First-principles data

[one-shot HSE06 on r2SCAN+rVV10 orbitals and geometries] slab model of the orthorhombic Pca21 Hf0.5Zr0.5O2 (100) surface (free-standing, 6 cation layers), [001] polar axis, Hf and Zr on alternating atomic planes, HCl adsorbed on both surfaces at 2 per 26 Å² each (remark: this method missed its lab check; sensitive to the arrangement of H; the k-mesh can miss a band edge): ionization energy from the bulk VBM at the positive polar surface = 9.44 eV, bulk-based ionization potential (IP) of the negative polar face = 9.68 eV
[HSE06 on r2SCAN+rVV10 geometries] slab model of the orthorhombic Pca21 HfO2 (011) surface (free-standing, 6 cation layers), P along c, adsorption of 1 OH⁻ on the P+ surface and 1 H⁺ on the P− surface per 37 Å² (remark: not checked against measurements; sensitive to the arrangement of H; the k-mesh can miss a band edge): ionisation energy of the positively polarised face = 7.72 eV, ionization potential (IP) of the negative polar face = 6.39 eV, electron affinity (EA) on the face with positive polarisation charge = 2.64 eV, electron affinity of the negative polar surface = 1.30 eV, calculated band gap Eg (counting any surface states) = 5.08 eV
[HSE06 on r2SCAN+rVV10 geometries] slab model of the orthorhombic Pca21 ZrO2 (011) surface (free-standing, 8 cation layers), polar c direction, ε∥ = +3% (biaxial), both faces bare, their signs taken from the polarization as cut (remark: not checked against measurements; the film left that phase as it relaxed, and what it became depends on the search; the k-mesh can miss a band edge): ionisation energy of the positively polarised face = 6.99 eV, ionization potential (IP) of the negative polar face = 6.99 eV, electron affinity (EA) on the face with positive polarisation charge = 1.66 eV, electron affinity of the negative polar surface = 1.66 eV, calculated band gap Eg (counting any surface states) = 5.33 eV
[r2SCAN+rVV10] unsupported (100) slab of rutile TiO2 (space group P42/mnm) containing 6 cation layers, adsorbate-free (remark: not checked against measurements; the k-mesh can miss a band edge): IP (average of both sides) = 7.89 eV, χ (mean of both faces) = 5.33 eV, calculated band gap Eg (counting any surface states) = 2.56 eV
[one-shot HSE06 on r2SCAN+rVV10 orbitals and geometries] β-Ga2O3 film (C2/m phase, (100) orientation, free-standing, 6 cation layers), pristine surface, indexed using lattice parameters 12.2, 3.0 and 5.8 Å (remark: this method missed its lab check; the k-mesh can miss a band edge): ionization energy (IE) from the bulk VBM to the mean vacuum level of the two faces = 8.18 eV
[r2SCAN+rVV10] unsupported MgO(210) film (NaCl structure, Fm-3m, 9 cation layers), adsorbate-free (remark: the same calculation in HSE06 missed its lab check; the k-mesh can miss a band edge): ionization energy (IE) from the bulk VBM to the mean vacuum level of the two faces = 5.64 eV
[one-shot HSE06 on r2SCAN+rVV10 orbitals and geometries] unsupported (100) slab of rutile SnO2 (space group P42/mnm) containing 6 cation layers, 2×1 surface unit cell, area 30 Å², HCl adsorbed on both sides, 2 on each (remark: not checked against measurements; sensitive to the arrangement of H; the k-mesh can miss a band edge): IP (average of both sides) = 8.00 eV
[HSE06 on r2SCAN+rVV10 geometries] free-standing (100) film of 2 cation layers cut from body-centred tetragonal (P42/mnm) AlN, pristine surface, indexed using lattice parameters 5.3, 5.3 and 3.1 Å (remark: not checked against measurements; the film left that phase as it relaxed, and what it became depends on the search; the k-mesh can miss a band edge): IP (average of both sides) = 6.44 eV, χ (mean of both faces) = 1.34 eV, calculated band gap Eg (counting any surface states) = 5.10 eV
[one-shot HSE06 on r2SCAN+rVV10 orbitals and geometries] free-standing (0001) film of 4 cation layers cut from hexagonal (P-3m1) La2O3, pristine surface, indexed using lattice parameters 3.9, 3.9 and 6.1 Å (remark: not checked against measurements; the k-mesh can miss a band edge): IP (average of both sides) = 6.46 eV, χ (mean of both faces) = 1.03 eV, calculated band gap Eg (counting any surface states) = 5.44 eV
[one-shot HSE06 on r2SCAN+rVV10 orbitals and geometries] freestanding (-111)-oriented monoclinic HfO2 (P21/c) thin film with a thickness of 6 cation layers, bare, doped with 1 Ce for Hf per 44 Å² cell, dopants in the second cation layer (remark: not checked against measurements; the k-mesh can miss a band edge): ionization energy of the surface near the dopants = 7.59 eV, ionization energy at the surface far from the dopants = 7.60 eV, electron affinity χ on the dopant side = 3.08 eV, E_vac − E_CBM at the far surface = 3.09 eV, calculated band gap Eg (counting any surface states) = 4.51 eV
[one-shot HSE06 on r2SCAN+rVV10 orbitals and geometries] a free-standing (10-10) film of 6 cation layers cut from wurtzite (P63mc) GaN, at -2% biaxial strain, bare (remark: not checked against measurements; the k-mesh can miss a band edge): IP (average of both sides) = 6.42 eV, χ (mean of both faces) = 3.58 eV, calculated band gap Eg (counting any surface states) = 2.84 eV
[one-shot HSE06 on r2SCAN+rVV10 orbitals and geometries] 6-cation-layer free-standing (001) slab of C2/m θ-Al2O3, indices referred to a 11.8 × 2.9 × 5.6 Å cell, in-plane lattice parameters optimized, as-cut areas used, clean surfaces (remark: not checked against measurements; the film left that phase as it relaxed, and what it became depends on the search; the k-mesh can miss a band edge): IP (average of both sides) = 8.09 eV, χ (mean of both faces) = 3.13 eV, calculated band gap Eg (counting any surface states) = 4.95 eV
[one-shot HSE06 on r2SCAN+rVV10 orbitals and geometries] free-standing fluorite-type CeO2 (Fm-3m) nanosheet with (110) faces and 8 cation layers, surface peroxide formed by adding 2 O to each face of the 42 Å² cell (remark: this method missed its lab check; the k-mesh can miss a band edge): ionization energy (IE) from the bulk VBM to the mean vacuum level of the two faces = 7.34 eV